DFT (r2SCAN) run on GaAs, complex of a N-for-As substitution and a Ga-on-As antisite defect, charge -2 (remark: such values missed their lab check; one k-point can split like atoms by about 0.3 eV) finished: ΔEB(As 3d) relative to the perfect crystal (initial state, mean of 2 atoms 3.4 Å from the defect centre) = -0.57 eV, defect-induced change in the 3d binding energy of one arsenic atom 4.3 Å from the center of the defect (initial-state model, relative to the perfect crystal) = -0.35 eV, defect-induced change in the 3d binding energy of one arsenic atom 4.5 Å from the center of the defect (initial-state model, relative to the perfect crystal) = -0.56 eV, ΔEB(As 3d) relative to the perfect crystal (initial state, mean of 4 atoms 5.1 Å from the defect centre) = -0.31 eV, defect-induced change in the 3d binding energy of one arsenic atom 5.8 Å from the center of the defect (initial-state model, relative to the perfect crystal) = -0.30 eV